Calculated properties

[optB88-vdW//rev-vdW-DF2] dissociation of adsorbed SiF3N(CH3)2 into adsorbed N(CH3)2 and SiF3 on the Si-terminated NbSi2(10-12) surface (remark: not checked against measurements): reaction energy for separately adsorbed reactants and products = -0.64 eV
[optB88-vdW//rev-vdW-DF2] the reaction CH2NH* → CHNH* + H* on Mo/N-terminated β-Mo2N(001) (remark: not checked against measurements): reaction energy for separately adsorbed reactants and products = 0.03 eV
[optB88-vdW//r2SCAN+rVV10] bare Cu(111), reaction [Cl]* + Ru(EtCp)2 → EtCp* + [Cl]Ru(EtCp) (Ru(EtCp)2 = bis(ethylcyclopentadienyl)ruthenium) at a full inhibitor layer of trichloro(propyl)silane (bound by Si(nPr)Cl3 → SiC3H7Cl2* + Cl*; 2.0 per nm²), less one molecule per cell,, 1.48 nm² cell (remark: not checked against measurements): reaction energy including product desorption, relative to the separated reactants = 1.70 eV
[RPBE//rev-vdW-DF2] CH3CCH* → CH3CC* + H* on Ru/Si-terminated RuSi(110) with the CsCl structure (remark: not checked against measurements): reaction energy for separately adsorbed reactants and products = 0.33 eV